First-principles data

amorphous Zn$_{0.8}$Ga$_{0.2}$O$_{1.1}$
functional: r²SCAN+rVV10
remark: a learned potential made the glass
minimum thermal conductivity at 300 K (Cahill-Pohl model): 0.93 W/m·K
high-temperature k$_{min}$ from the Cahill model: 1.0 W/m·K
longitudinal sound velocity: 5.13 km/s
shear sound velocity: 2.47 km/s

amorphous silicon zirconium aluminum oxynitride (Zr/(Si+Zr+Al) = 0.18, Al/(Si+Zr+Al) = 0.13, N/(N+O) = 0.58)
functional: r²SCAN+rVV10
remark: a learned potential made the glass
minimum thermal conductivity at 300 K (Cahill-Pohl model): 1.4 W/m·K
high-temperature k$_{min}$ from the Cahill model: 1.8 W/m·K
longitudinal sound velocity: 7.91 km/s
shear sound velocity: 4.40 km/s

amorphous Se$_{0.73}$Si$_{0.27}$
functional: r²SCAN+rVV10
remark: a learned potential made the glass; its conductivities tend to be high
minimum thermal conductivity at 300 K (Cahill-Pohl model): 0.23 W/m·K
high-temperature k$_{min}$ from the Cahill model: 0.23 W/m·K
longitudinal sound velocity: 2.03 km/s
shear sound velocity: 1.09 km/s

amorphous In$_{0.57}$Al$_{0.3}$Zr$_{0.13}$O$_{1.57}$
functional: r²SCAN+rVV10
remark: a learned potential made the glass
minimum thermal conductivity at 300 K (Cahill-Pohl model): 1.0 W/m·K
high-temperature k$_{min}$ from the Cahill model: 1.2 W/m·K
longitudinal sound velocity: 5.55 km/s
shear sound velocity: 2.82 km/s

amorphous zirconium hafnium barium oxynitride (Hf/(Zr+Hf+Ba) = 0.38, Ba/(Zr+Hf+Ba) = 0.08, N/(N+O) = 0.5)
functional: r²SCAN+rVV10
remark: a learned potential made the glass
minimum thermal conductivity at 300 K (Cahill-Pohl model): 0.92 W/m·K
high-temperature k$_{min}$ from the Cahill model: 1.0 W/m·K
longitudinal sound velocity: 5.21 km/s
shear sound velocity: 2.72 km/s

amorphous Si$_{0.5}$K$_{0.3}$P$_{0.12}$Na$_{0.08}$O$_{1.49}$
functional: r²SCAN+rVV10
remark: a learned potential made the glass
minimum thermal conductivity at 300 K (Cahill-Pohl model): 0.77 W/m·K
high-temperature k$_{min}$ from the Cahill model: 0.83 W/m·K
longitudinal sound velocity: 4.38 km/s
shear sound velocity: 2.49 km/s

amorphous hafnium zirconium lanthanum aluminum oxynitride (Zr/(Hf+Zr+La+Al) = 0.27, La/(Hf+Zr+La+Al) = 0.26, Al/(Hf+Zr+La+Al) = 0.08, N/(N+O) = 0.42)
functional: r²SCAN+rVV10
remark: a learned potential made the glass
minimum thermal conductivity at 300 K (Cahill-Pohl model): 0.84 W/m·K
high-temperature k$_{min}$ from the Cahill model: 0.92 W/m·K
longitudinal sound velocity: 4.77 km/s
shear sound velocity: 2.49 km/s

amorphous silicon-nitrogen-hydrogen (70 at.% Si, 19 at.% N and 11 at.% H, density 2.304 g/cm³)
functional: r²SCAN+rVV10
remark: a learned potential made the glass
minimum thermal conductivity at 300 K (Cahill-Pohl model): 1.2 W/m·K
high-temperature k$_{min}$ from the Cahill model: 1.5 W/m·K
longitudinal sound velocity: 7.71 km/s
shear sound velocity: 4.57 km/s

amorphous Ge46Ga12Sb11Se31
functional: r²SCAN+rVV10
remark: a learned potential made the glass; its conductivities tend to be high
minimum thermal conductivity at 300 K (Cahill-Pohl model): 0.44 W/m·K
high-temperature k$_{min}$ from the Cahill model: 0.46 W/m·K
longitudinal sound velocity: 3.36 km/s
shear sound velocity: 1.94 km/s

amorphous Ta51Si35Hf14 oxide
functional: r²SCAN+rVV10
remark: a learned potential made the glass; the cells have voids
minimum thermal conductivity at 300 K (Cahill-Pohl model): 0.77 W/m·K
high-temperature k$_{min}$ from the Cahill model: 0.83 W/m·K
longitudinal sound velocity: 4.20 km/s
shear sound velocity: 2.34 km/s

amorphous carbon-hydrogen (64 at.% C and 36 at.% H, density 2.627 g/cm³)
functional: r²SCAN+rVV10
remark: a learned potential made the glass; the glass is under strong stress
minimum thermal conductivity at 300 K (Cahill-Pohl model): 2.0 W/m·K
high-temperature k$_{min}$ from the Cahill model: 5.8 W/m·K
longitudinal sound velocity: 14.3 km/s
shear sound velocity: 8.35 km/s

amorphous S$_{0.36}$Sb$_{0.35}$As$_{0.29}$
functional: r²SCAN+rVV10
remark: a learned potential made the glass; its conductivities tend to be high
minimum thermal conductivity at 300 K (Cahill-Pohl model): 0.34 W/m·K
high-temperature k$_{min}$ from the Cahill model: 0.34 W/m·K
longitudinal sound velocity: 2.66 km/s
shear sound velocity: 1.47 km/s